DFT results

wurtzite AlN (P63mc), Sr on Al's site, charge +2, spin 3/2, about Cs symmetry, nucleus: N with 4 Al at 1.85 to 1.91 Å, 2.78 Å from the atom with the most spin, mean of 2 alike | DFT-HSE06 (remark: the ground state is unsure) | principal component of A(¹⁴N) with the smallest absolute value 0.22 MHz | intermediate-magnitude principal value of the ¹⁴N hyperfine tensor 0.26 MHz | ¹⁴N hyperfine A-tensor eigenvalue with the largest absolute value 3.63 MHz | core spin-polarisation contribution to the ¹⁴N Fermi contact term -1.08 MHz